{"formula": "ReRhPt", "sg": "#62", "xc": "r²SCAN", "formation energy [eV per atom]": -0.18}
{"formula": "Ge₅Te₂I₂", "sg": "#164", "xc": "r²SCAN+rVV10", "formation energy [eV per atom]": -0.03}